We ran r2SCAN+rVV10 on the band of the bend of SiH bonded to three Si (4 modes per cell) at the reacting site before the step Br* + H* → HBr(g) (at two bonded surface atoms (Ge-Br and Ge-H)) on Si(110) covered with hydrogen except at the reacting site (1.3 nm² supercell) and found that its intensity-weighted average harmonic wavenumber is 622 cm-1 and its harmonic wavenumber ν̃ of the deuterated analogue (D instead of H) is 465 cm-1.
We ran CCSD(T)//ωB97X-D3(BJ) on the gas-phase dissociation V(NtBu)H3 → V(NtBu)H2 + H (remark: not checked against measurements; some of this molecule's thresholds have a large triples correction) and found that its ΔE_diss(0 K) is 2.52 eV.
We ran DFT-r2SCAN on Ge_Al at a perfect a-type screw dislocation in the basal plane in AlN (P63mc, #186) (Burgers vector 1/3⟨11-20⟩, line along ⟨11-20⟩, core structure: shuffle set, in the middle of a six-membered ring, one defect per 12.4 Å of line) (remark: not checked against measurements) and found that its (+1/-1) transition level above the bulk valence band maximum for the defect at the dislocation core is 3.12 eV and its charge transition level ε(+1/-1) in the bulk, relative to the VBM is 4.15 eV.
When the Ge–Nb complex (Ge(Zr)–Nb(Zr)) in monoclinic ZrO2 (charge -2, spin 1/2, about C1 symmetry, nucleus: Ge with 3 O at 1.95 to 2.02 Å, part of the defect, 3.09 Å from the atom with the most spin) is calculated with DFT-HSE06 (remark: the isotropic part lacks core polarization), the ⁷³Ge hyperfine principal value A_1 (ordered by increasing magnitude) is 3.80 MHz, the principal HFCC A(⁷³Ge), intermediate in magnitude is 4.63 MHz and the largest-magnitude principal value of the ⁷³Ge hyperfine tensor is 4.77 MHz.
We ran TASK on r2SCAN geometries on monoclinic β-Ga2O3 (C2/m) with 1.67% of the Ga atoms replaced by Nb (6.3×10²⁰ cm⁻³) (periodic supercell, dopant charge state q = 0, site next to 6 O, undoped r2SCAN cell parameters, site point group m, SOC not included) (remark: not checked against measurements; dopant states pin the Fermi level, so the carrier count is an estimate) and found that its mean energy of the third-lowest majority-spin Nb d level in the conduction band above the valence band edge is 5.03 eV, its bottom of the third-lowest majority-spin Nb d level in the conduction band (above the valence band edge) is 5.02 eV, its top of the third-lowest majority-spin Nb d level in the conduction band (above the valence band edge) is 5.04 eV, its occupation of the third-lowest majority-spin Nb d level in the CB is 0.0 % and its share on Nb of the third-lowest majority-spin Nb d level in the conduction band is 80 %.
When a Zn atom (bonded to 4 O; 2.57 Å from the defect) at interstitial H (charge -1; as a hydroxyl; nearest metals Zn at 2.5 Å, Zn at 2.6 Å, Zn at 2.7 Å, Zn at 2.8 Å and Zn at 2.9 Å) in Ga-Zn-O in the amorphous phase (Ga:Zn at. ratio 1:5) is calculated with DFT-r2SCAN (remark: such values missed their lab check; a learned potential made the glass; metals trap two of the electrons, and in HSE06 such forms are almost never as stable as charge +1; includes a lasting rearrangement of the glass; the sign means little, as η is near 1), the C_Q(⁶⁷Zn) is -14.5 MHz and the electric-field-gradient (EFG) asymmetry η is 0.92.
When a Co dopant on a Mg site (Co(Mg)) in MgO (total magnetic moment 0 μB for q = +1 and 1 μB for q = 0, metastable configuration at q = 0) is calculated with DFT-r2SCAN (remark: the spin is unsure; a lower electronic state was found; a real capture probably passes through an excited state; from an extrapolated curve; such barriers missed their lab check, and real ones can be far lower), the classical e⁻ capture barrier (CCD curve crossing, q_initial = +1) is 0.64 eV.
We ran DFT (LDA) on layered hexagonal phase of Zn0.67Mg0.33O with zirconium on 4.17% of the cation sites and a compensating cation-vacancy concentration of 4.17% of those sites, constrained to stay flat (0 GPa, Zn28Mg16Zr2O48 quasirandom supercell, single configuration) (remark: the same calculation in HSE06 missed its lab check) and found that its calculated E_gap (counting any defect levels) is 1.63 eV.
When a F dopant on a C site (F(C)) in 4H-SiC (polytype: 4H, site: C (hexagonal), charge: +3 e) is calculated with r2SCAN + T-matrix (remark: not checked against measurements; the defect's scattering is probably a little low; a charged defect's resonance can depend on the cell's size; rough, as a distortion around the defect is nearly unstable), the frequency of the lowest phonon-scattering resonance, sharp or broad, determined from scattering phase shifts is 3.6 THz.
When an Os dopant on a Ga site (Os(Ga)) in ZnGaInO4 (P2/m, #10) (Ga/Zn row ordering, q = 0, S = 3/2, near-Cs symmetry) is calculated with DD-PBE0 on HSE06 geometries, the spin population summed over all Ga atoms is 0.03 electrons, the spin population summed over all In atoms is 0.01 electrons, the spin population summed over all O atoms is 0.68 electrons, the spin population summed over all Os atoms is 2.20 electrons and the spin population summed over all Zn atoms is 0.07 electrons.
When the reaction GeH3C4H9(g) → GeH2C4H9* + H* (dissociative adsorption) at the two atoms of one dimer (bare Ge and bare Ge) on otherwise hydrogen-terminated Ge(001) 2x1 surface (surface cell area 2.56 nm²) is calculated with rev-vdW-DF2//r2SCAN+rVV10 (remark: r2SCAN+rVV10 missed its lab check on barriers), the surface reaction barrier from the adsorbed reactant, E_act is 0.55 eV, the E_TS relative to separated reactants is 0.00 eV, the energy barrier of the reverse step is 1.62 eV and the E_a,overall (largest energy increase from any state to a later one) is 0.55 eV.
We ran DFT-PBEsol on the Co–vacancy complex (Co(Ta)–Va(Ta)) in Ta (Im-3m, #229) (at the lowest point of the migration energy curve) (remark: this method missed its lab check) and found that its algebraically smallest eigenvalue of P_ij, the elastic dipole tensor (positive if the crystal expands) is -20.9 eV, its intermediate eigenvalue of the elastic dipole tensor (positive for lattice expansion) is -20.9 eV and its largest principal value of the elastic dipole tensor (positive for lattice expansion) is -20.3 eV.
When an O atom (bonded to 4 Zn; 3.74 Å from the defect) at interstitial H (charge -1; as a hydroxyl; nearest metals Zn at 2.3 Å, In at 2.5 Å, Zn at 2.5 Å, Zn at 2.7 Å and In at 3.0 Å) in In-Zn-O in the amorphous phase (In:Zn at. ratio 1:1) is calculated with HSE06 on r2SCAN geometries (remark: such values missed their lab check; a learned potential made the glass; it may ionize in a larger cell; metals trap two of the electrons, and in HSE06 such forms are almost never as stable as charge +1; includes a lasting rearrangement of the glass), the NQCC C_Q for ¹⁷O is -2.51 MHz.
We ran r2SCAN-D4/SMD//B3LYP-D4 on the rupture of the Si–F bond on acid (H3O⁺) hydrolysis of Si(OH)3-F in water (with 6 extra explicit water molecules and 1 M etchant, via an associative route) (remark: this method missed its lab check; probably too high, as the hydronium must stay beside the bond) and found that its maximum Gibbs energy rise from the reactants or any minimum to a later transition state at 25 °C is 64.7 kJ mol⁻¹ and its decadic logarithm of the Eyring–Polanyi rate per bond in s⁻¹ at 25 °C with etchant at 1 mol dm⁻³ is 1.5.
When C on O's site next to Zn on Al's site in α-Al2O3 (R-3c) (charge +2, spin 1/2, about C1 symmetry, nucleus: O with 1 C at 1.42 Å and 3 Al at 1.90 to 2.16 Å, 1.42 Å from the atom with the most spin) is calculated with DD-PBE0 on HSE06 geometries, the isotropic part of the ¹⁷O hyperfine tensor is -10.5 MHz, the uniaxial hyperfine constant b of the oxygen-17 nucleus (A∥ = a + 2b) is -13.9 MHz, the ¹⁷O C_Q is -7.86 MHz and the local spin population from Voronoi analysis is 0.072 electrons.
We ran DFT-r2SCAN on NbN (Fm-3m, #225) (sheared along [001] on (110), cell otherwise free to relax) (remark: in r2SCAN the structure is unstable, or nearly so, even before it's strained) and found that its interatomic distance of the most elongated Nb-N neighbor pair at 0% applied shear strain is 2.206 Å, its interatomic distance of the most elongated Nb-N neighbor pair at 1.4% applied shear strain is 2.206 Å, its interatomic distance of the most elongated Nb-N neighbor pair at 3.5% applied shear strain is 2.206 Å, its interatomic distance of the most elongated Nb-N neighbor pair at 7% applied shear strain is 2.207 Å, its interatomic distance of the most elongated Nb-N neighbor pair at 10.5% applied shear strain is 2.208 Å and its interatomic distance of the most elongated Nb-N neighbor pair at 14% applied shear strain is 2.210 Å.